Calculated properties

Compound, Space group, Case, Method, Remark, Result
tantalum disilicide, P6_222, "vacancy-mediated Ti diffusion, on Ta's site, paired with a vacancy of Ta", optB86b-vdW on r²SCAN geometries, the same calculation in r2SCAN missed its lab check; an upper bound, Q at fixed vacancy concentration 5.37 eV
a-InGaZnO4 at a low density of 5.24 g/cm³, -, "O atom (neighbours Ga at 1.85 Å (which has 4 O), Zn at 1.94 Å (4 O), In at 2.15 Å (4 O); 2.47 Å from the defect) at an O vacancy (charge +2; the missing O was bonded to 1 In, 1 Ga and 1 Zn; nearest metals In at 2.3 Å, Zn at 2.4 Å, Ga at 2.8 Å, In at 3.1 Å and Ga at 3.4 Å), 1 eV broadening, energy scale calibrated to ZnO's measured peak", r²SCAN with half a core hole, such values missed their lab check; a learned potential made the glass, rising-edge energy at 0.25 Mb in the O K-edge absorption spectrum 531.44 eV; intensity-weighted mean energy of the O K-edge absorption (528–548 eV) 538.56 eV; energy position of peak 1 of 3 in the O K-edge X-ray absorption near-edge structure 533.2 eV; energy of the 2nd of 3 maxima in the oxygen K-edge X-ray absorption spectrum 537.7 eV; O K-edge XANES peak position (peak 3 of 3) 544.7 eV
subsurface interstitial H under the Ru/Si-terminated CsCl-type RuSi(110) surface, -, "1.4 H atoms/nm², most stable site 2.15 to 4.3 Å deep", RPBE on rescaled rev-vdW-DF2 geometries, the same calculation in rev-vdW-DF2 missed its lab check on pure metals, absorption energy of H relative to ½ H2(g) (negative = exothermic) 1.52 eV; energy relative to the adsorbed state H* 1.62 eV
"N_S + N_S (top–bottom nearest neighbors) in WS2 (2H, free-standing monolayer)", -, -, r²SCAN+rVV10, not checked against measurements, binding energy E_b for neutral defects (positive means attraction) -0.05 eV
a-SiCN:H with 21 at.% H (modeled as Si46N32C26H28), -, "one CH4 molecule, at one cell's bottleneck, in a ring of 10 Si, 4 C and 6 N atoms, centred 1.18 Å from the nearest atom of the undisturbed glass, closest contact H to H 1.65 Å", r²SCAN on r²SCAN+rVV10 geometries, "not checked against measurements; the glass is a bond-switching model; for the intact gas, which may also react with the glass", "percolation barrier for permeation through the glass, measured from the free gas 3.21 eV; diffusion barrier (highest point on the lowest-barrier path through the glass, relative to the lowest-energy site) 2.67 eV"
adsorbate-free monoclinic WO3(001) surface, -, "ordered monolayer of the sulfonic acid C12H26O3S (R-SO3H → RSO3* + H*, R = dodecyl, H* on a surface anion)", optB88-vdW on rev-vdW-DF2 geometries, "this kind of calculation missed its lab check; at one density or more, protons moved, so the layer isn't quite the equation's product", packing density with the lower energy per molecule (1.84 vs. 3.69) 3.69 molecules/nm²
alpha-cristobalite SiO2 (101) surface carrying 4.9 × 10¹⁴ single silanols/cm², -, "band of the Si-O stretch of OH bonded to Si (mixed with the bend of OH bonded to Si; motion of the slab's own bonds; 4 modes per cell) at the reacting site before the step O-H* + RuCp2 → O-Ru(C5H5)* + CpH, 1.6 nm² cell", rev-vdW-DF2, such values missed their lab check in r2SCAN+rVV10, intensity-weighted band centre (harmonic) 893 cm⁻¹
the aqueous equilibrium [MoO(OH)2(H2O)3]⁺ ⇌ [MoO(OH)3(H2O)] + H2O + H⁺, -, -, PBE0-D3(BJ)/SMD//B3LYP-D4 with no outer waters and a literature proton hydration energy, the same calculation in ωB97M-V/SMD missed its lab check; the method's mean absolute error on like measurements is 4.1 log units, acid dissociation exponent at 25 °C -2.1
"loss of one H atom from adsorbed SiHCl to the Co/Si-terminated CoSi(100) surface, leaving SiCl* and H*", -, -, rev-vdW-DF2, not checked against measurements, ΔE_rxn (species adsorbed separately) 0.07 eV
solid Ti(C6H10NO2)2(OtBu)2 (C6H10NO2 has SMILES CC([O-])=CC(=O)N(C)C), -, "molecular crystal, space group C2/c, 2 formula units per primitive cell", r²SCAN+rVV10//rev-vdW-DF2, the same calculation in rev-vdW-DF2 missed its lab check on differences between like compounds, electronic energy change on sublimation (no vibrational terms) 162.5 kJ/mol; ΔH_sub(298 K) estimated as ΔE_static − 2RT 157.5 kJ/mol
Si–O bond cleavage in Si(OH)2F-OSiH3 (a cluster model of SiO2) by aqueous F⁻ in the presence of NH4⁺, -, "3 further explicit waters, etchant at 1 mol/L, its parts already together, associative path", r²SCAN-D4/SMD//B3LYP-D4, this method missed its lab check, "ΔG_RC relative to isolated reactants (T = 25 °C) -0.5 kJ/mol; activation free energy from the separated reactants to the first transition state (Si–F bond formation) at 25 °C 22.3 kJ/mol; G_rel of the intermediate (adduct, 25 °C, separated reactants as reference) 0.5 kJ/mol; ΔG_TS2 relative to the free reactants (Si-O breaking, T = 25 °C) 50.9 kJ/mol; Gibbs free energy change from the separated reactants to the product complex at 25 °C 11.2 kJ/mol"
amorphous In-Ga-Zn oxide (In:Ga:Zn = 1:1:4), -, "O atom (of a hydroxyl; neighbours Zn at 2.03 Å (which has 4 O), Zn at 2.05 Å (4 O), Zn at 2.10 Å (4 O); H at 1.003 Å; 1.0 Å from the defect) at interstitial H (charge -1; as a hydroxyl; nearest metals Zn at 2.5 Å, Zn at 2.5 Å, Zn at 2.5 Å, Zn at 2.6 Å and Zn at 3.1 Å)", r2SCAN, "not checked against measurements; a learned potential made the glass; metals trap two of the electrons, and in HSE06 such forms are almost never as stable as charge +1; without the cell's charged background, about 0.2 eV higher per unit of positive charge; with the core hole its sign may differ", "initial-state O 1s core-level binding energy shift relative to the O average in the defect-free film 0.99 eV; O 1s BE shift (initial state only, same atom, defective minus pristine) 1.35 eV"